Calculated properties

DFT (LDA) run on Ta3NbRu4 (space group I4/mmm) (remark: doubtful: it includes the strain energy of another functional's geometry) finished: formation energy = -0.25 eV per atom
DFT-PBEsol run on Eu2Zn7Al (space group P-4m2), -1% strain applied along the [110] axis finished: average strain perpendicular to the loading direction = 0.337 %
r²SCAN+D3(BJ)-ATM run on C6H14N2 (space group P21/c), (001) biaxial strain, ε = +1.5% finished: CBM effective mass = 1.34 m_0
DFT-r2SCAN run on SnGePb10 (space group P3m1) finished: formation energy = 0.18 eV per atom
GW (G₀W₀@r²SCAN) run on InAlO3 (space group R3c), -1.5% biaxial strain in the (0001) plane finished: calculated energy gap = 4.71 eV
rVV10 run on C4H10 (space group P21/c), -1.2% biaxial strain in the (001) plane (remark: doubtful) finished: hole effective mass (harmonic mean over directions) = 3.299 m_0
DFT (LDA) run on GaAlTe2 (space group I4/mcm) finished: formation energy = -0.28 eV per atom
DFT (LDA) run on C7H6ClNO2 (space group P-1), at 3 GPa finished: calculated minimum vertical band gap = 3.250 eV